First-principles data

r2SCAN+rVV10 gives the reaction Si-OH + CH3OH → Si-OCH3 + H2O of one molecule with one Si-OH bond in amorphous SiO2 containing one OH for every six silicon atoms (simulated as Si36O75H6) (single site chosen for low TS energy, bond length: 1.61 Å, attacked Si coordination: 4 O, leaving O coordination: 1 H + 1 Si, bond angle at that O: 121°) (remark: the glass is a bond-switching model; includes a lasting rearrangement of the glass) a zero-point correction to the energy of the molecule beside the bond before it reacts (relative to the free gas and the empty glass) of 0.04 eV and a zero-point correction to the reaction energy (from the free gas and the empty glass, with the by-product removed to the gas) of -0.03 eV. r2SCAN+rVV10 gives the reaction Si-Si + HCl → Si-Cl + H-Si of one molecule with one Si-Si bond in a-SiOₓ (x = 1.5, Si44O66 model) (low-product site with a 2.42 Å Si–Si bond, target Si bound to 2 O and 2 Si, leaving Si bound to 2 O and 2 Si inclined at 102°, 111° and 117° to the bond) (remark: the glass is a bond-switching model) a zero-point correction to the energy of the molecule beside the bond before it reacts (relative to the free gas and the empty glass) of 0.06 eV and a zero-point correction to the reaction energy (from the free gas and the empty glass) of 0.09 eV. r2SCAN+rVV10 predicts that the reaction Ca-O + H2 → Ca-H + H-O of one molecule with one Ca-O bond in CaMgSi2O6 with an amorphous structure (at one 2.45 Å bond picked for a low product, with the attacked Ca bonded to 5 O, and the leaving O to 1 Si, 1 Mg and 1 Ca at angles of 98° and 137° to the bond) (remark: a learned potential made the glass; other bonds change too) has a zero-point correction to the energy of the molecule beside the bond before it reacts (relative to the free gas and the empty glass) of 0.15 eV, a zero-point correction to the transition-state energy (relative to the free gas and the empty glass) of 0.18 eV and a zero-point correction to the reaction energy (from the free gas and the empty glass) of 0.22 eV. r2SCAN+rVV10 gives the reaction Si-H + HCl → Si-Cl + H2 of one molecule with one Si-H bond in silicon-rich a-SiN:H ([H] = 13 at.%, cell composition Si52N56H16) (local environment of one 1.48 Å bond selected for an energetically low transition state: target Si linked to 1 H and 3 N, outgoing H to 1 Si) (remark: the glass is a bond-switching model) a zero-point correction to the energy of the molecule beside the bond before it reacts (relative to the free gas and the empty glass) of 0.05 eV, a zero-point correction to the transition-state energy (relative to the free gas and the empty glass) of 0.02 eV and a zero-point correction to the reaction energy (from the free gas and the empty glass, with the by-product removed to the gas) of -0.11 eV.